Calculated properties

We ran ωB97M-V without VV10//ωB97X-D3(BJ) on gaseous Se(NH2)(OtBu) (name: amido(tert-butoxo)selenium) and found that its permanent dipole moment is 1.89 D.

When gaseous BMe2(OPh) (name: dimethyl(phenoxy)borane) is calculated with ωB97M-V without VV10//ωB97X-D3(BJ), the permanent dipole moment is 1.02 D.

When gaseous Hf(OH)3F is calculated with ωB97X-D3(BJ), the total dipole moment is 3.01 D.

When gaseous RhH(PF3)4 is calculated with ωB97X-D3(BJ), the total dipole moment is 0.47 D.

We ran ωB97X-D3(BJ) on gaseous BBr2NHN(CH3)2 and found that its total dipole moment is 3.83 D.

When gaseous Fe(C5H4Cl)2 (C5H4Cl has SMILES Clc1cc[cH-]c1) (from the C2/c polymorph, 2 formula units per primitive cell) is calculated with rev-vdW-DF2, the permanent dipole moment is 2.54 D, the lowest harmonic frequency ω_min is 23 1/cm and the ⟨Fe–C⟩ is 2.030 Å.

When gaseous WO(CH3CH2O)Cl3 is calculated with ωB97X-D3(BJ), the total dipole moment is 4.30 D.

We ran ωB97X-D3(BJ) on gaseous Ir(CH3N(CH3)NH)(CO)2 and found that its total dipole moment is 4.91 D.

We ran ωB97X-D3(BJ) on gaseous Mo(OH)3F3 and found that its total dipole moment is 2.48 D.

When gaseous Cr(C14H24N)2 (C14H24N has SMILES Cc1c(C(C)(C)C)[n-]c(C(C)(C)C)c1C) (from the P21/c polymorph, 4 formula units per primitive cell) is calculated with rev-vdW-DF2, the permanent dipole moment is 3.02 D, the ⟨Cr–N⟩ is 2.058 Å and the ⟨Cr–C⟩ is 2.185 Å.

When gaseous triplet IrH(SiHCl2)Cl3 is calculated with ωB97X-D3(BJ) (remark: a species has a lower, rearranged form; a species is a high-lying triplet, not what would really form), the total dipole moment is 2.30 D.

When gaseous AlC10H17, the monomer of Al3(C5Me5)3H6 (from the crystal with space group Pna21, 4 formula units per primitive cell) is calculated with rev-vdW-DF2, the permanent dipole moment is 2.30 D.

When gaseous SiCl2F2 is calculated with ωB97X-D3(BJ), the total dipole moment is 0.66 D.

When gaseous Re(CH3O)Cl4 is calculated with ωB97X-D3(BJ), the total dipole moment is 3.01 D.

We ran ωB97X-D3(BJ) on gaseous Ta(NH2NH)(CH3)2Cl2 and found that its total dipole moment is 6.53 D.

When gaseous VCl3(NiPr2) (name: trichloro(diisopropylamido)vanadium) is calculated with ωB97M-V without VV10//ωB97X-D3(BJ), the permanent dipole moment is 5.24 D.

We ran ωB97X-D3(BJ) on gaseous Ta(CH3O)2(OH)3 and found that its total dipole moment is 1.33 D.

When gaseous RhH(PH2)Cp(CO) is calculated with ωB97X-D3(BJ), the total dipole moment is 2.95 D.

We ran ωB97M-V without VV10//ωB97X-D3(BJ) on gaseous PCl2(NiPr2) (name: dichloro(diisopropylamino)phosphine) and found that its permanent dipole moment is 3.58 D.

We ran ωB97X-D3(BJ) on gaseous Sn(OH)2 and found that its total dipole moment is 2.57 D.

We ran ωB97X-D3(BJ) on gaseous WO(CH3)3F and found that its total dipole moment is 0.26 D.

When gaseous CoH(CH2CHCH2)I(CO)2 is calculated with ωB97X-D3(BJ) (remark: a species has a lower, rearranged form), the total dipole moment is 5.07 D.

We ran ωB97X-D3(BJ) on gaseous In(CH3)2Br and found that its total dipole moment is 3.80 D.

We ran ωB97X-D3(BJ) on gaseous Pt(CH2CHCH2)Br and found that its total dipole moment is 5.49 D.